amorphous SiO2 surface with an OH density of 4.1 nm⁻², reaction Ru(tmm)(CO)3 → Ru(tmm)(CO)2* + CO (Ru(tmm)(CO)3 = tricarbonyl(trimethylenemethane)ruthenium) at a full inhibitor layer of trimethoxy(phenyl)silane (bound by SiPh(OMe)3 + H* → SiC8H11O2* + CH4O; 2.1 per nm²), less one molecule per cell,, slab cell with a surface area of 1.45 nm² | HSE06-D3(BJ)//r²SCAN+rVV10 (remark: not checked against measurements; an unconfirmed saddle; one patch of a glass that a learned potential made; the reference layer relaxed to a lower form; the slab has a lower form) | ΔE‡ relative to the separated reactants 0.97 eV | activation energy from the adsorbed state 1.80 eV | increase in TS energy caused by the inhibitor, relative to the uninhibited surface, each at its best site 0.03 eV